DFT results

When P on Ga's site at the Ga core of the 30° Shockley partial in GaAs in F-43m (Burgers vector 1/6⟨112⟩, line along ⟨110⟩, glide plane (111), core structure: glide set, with its core atoms paired along the line, one defect per 16.0 Å of line) is calculated with HSE06 on r2SCAN geometries (remark: the same calculation in r2SCAN missed its lab check in Si), the dislocation binding energy of the defect with charge 0, positive if attractive is 1.44 eV.

We ran r2SCAN on N on Si's site at the C core of the basal 90° Shockley partial in SiC in P63mc (4H polytype, Burgers vector 1/3⟨1-100⟩, line along ⟨11-20⟩, glide plane (0001), core structure: glide set, with the double-period reconstruction, one defect per 12.3 Å of line) (remark: this method missed its lab check in Si) and found that its defect–dislocation binding energy at midgap E_F, q = 0 at the core and q = +1 in the bulk, positive for attraction is 1.88 eV, its dislocation binding energy of the defect with charge +1, positive if attractive is 1.68 eV, its dislocation binding energy of the defect with charge 0, positive if attractive is 1.91 eV and its dislocation binding energy of the defect with charge -1, positive if attractive is 1.97 eV.

We ran HSE06 on r2SCAN geometries on Si-site Nb impurity at the 90-degree Shockley partial dislocation in silicon (Si) in Fd-3m, no. 227 (Burgers vector 1/6⟨112⟩, line along ⟨110⟩, glide plane (111), core structure: glide set, with the single-period reconstruction, one defect per 15.4 Å of line) (remark: the same calculation in r2SCAN missed its lab check) and found that its dislocation binding energy of the defect with charge 0, positive if attractive is 1.98 eV, its dislocation binding energy of the defect with charge +1, positive if attractive is 1.81 eV and its dislocation binding energy of the defect with charge -1, positive if attractive is 1.94 eV.